Calculated properties

r²SCAN run on GaAlP2 [P3m1], +1.2% shear strain between [1-100] and [0001] (remark: without LO-TO splitting) finished: highest optical phonon frequency at Γ = 443 cm⁻¹